trigonal RbBaPuCl<sub>6</sub> (space group P-31c) by r2SCAN+rVV10 -> distance to the convex hull 101 meV/atom, cohesive energy 4.19 eV atom⁻¹, density 3.52 g/cm³, formation energy E<sub>f</sub> calculated with spin–orbit coupling (SOC) -2.553 eV atom⁻¹
cubic Ba<sub>2</sub>CeGeO<sub>6</sub> (space group Fm-3m) by HSE06 -> calculated minimum vertical gap between the valence and conduction bands 3.86 eV, calculated energy gap including spin-orbit interaction 3.79 eV
trigonal Nb<sub>2</sub>CSe<sub>2</sub> (space group P-3m1) by r2SCAN+rVV10 (remark: metallic, and in good metals electrons carry most of the heat) -> ratio of bulk to shear moduli (K/G) 1.42, speed of longitudinal sound waves 4.51 km s⁻¹, transverse speed of sound 2.72 km s⁻¹, mean sound speed 3.00 km s⁻¹, Debye characteristic temperature 345 K, κ<sub>L</sub>,min 0.82 W m⁻¹ K⁻¹
cubic YbTi<sub>2</sub>Al<sub>20</sub> (space group Fd-3m) by r²SCAN -> orbital-resolved DOS at E<sub>F</sub> for Yb 5d (eV⁻¹ per Yb atom) 0.26, orbital-resolved DOS at E<sub>F</sub> for Yb 4f (eV⁻¹ per Yb atom) 0.59, orbital-resolved DOS at E<sub>F</sub> for Ti 3d (eV⁻¹ per Ti atom) 0.57, orbital-resolved DOS at E<sub>F</sub> for Al 3p (eV⁻¹ per Al atom) 0.21